We ran r2SCAN+rVV10 on the intermetallic Y$_3$Rh$_2$NiIn$_3$ (10$\bar{1}$0) surface (P$\bar{6}$2m, #189) (19.3 Å film) and found that its workfunction is 3.40 eV.
We ran hybrid DFT (HSE06) on a sheet of CoTeBr (Pmmn) (2 layers) (remark: doubtful) and found that its workfunction is 6.51 eV.
When a (001) thin film of calcium scandium oxide Ca$_2$ScO$_3$ (about 10 Å thick ({110} on the underlying cubic axes), with Sr for the outermost Ca) is calculated with HSE12s, the workfunction is 3.19 eV.
We ran hybrid DFT (HSE06) on the (110) surface of Co3Ga2Al (P4/mmm) (6.0 Å film) and found that its workfunction is 4.71 eV.
We ran DFT (PBEsol) on the intermetallic BaLa$_2$Co (11$\bar{2}$0) surface (P$\bar{3}$m1, #164) (8.1 Å film) and found that its workfunction is 2.67 eV.
We ran hybrid DFT (HSE06) on a (11$\bar{2}$0) thin film of aluminium diboride (about 8 Å thick) and found that its workfunction is 4.98 eV.
When the ordered W$_{0.5}$Mo$_{0.5}$ (010) surface (Amm2, #38) (6.7 Å film) is calculated with hybrid DFT (HSE06), the workfunction is 4.85 eV.
When a neutral Si vacancy ($\mathrm{V_{Si}}$) in a sheet of Hf$_2$SiAsTe$_2$ (54-atom cell) is calculated with DFT (r2SCAN) (remark: doubtful), the workfunction is 4.53 eV.
When the (100) surface plane of titanium molybdenum silicide Ti$_2$Mo$_3$Si$_4$ (P2$_1$/c, #14) (12.3 Å film) is calculated with HSE12s+SOC, the workfunction is 4.71 eV.
We ran vdW-DF3-opt2 on the intermetallic VMo$_4$ (0001) surface (R$\bar{3}$m, #166) (17.9 Å film) and found that its workfunction is 4.19 eV.
We ran HSEsol on a (11$\bar{2}$0) thin film of ordered Hf$_{0.75}$Ti$_{0.25}$P (about 7 Å thick, with Sb for the outermost P) and found that its workfunction is 4.30 eV.
We ran DFT (LDA) on the intermetallic Ti$_3$NbFe$_2$ (110) surface (P4/mmm, #123) (6.2 Å film) and found that its workfunction is 3.96 eV.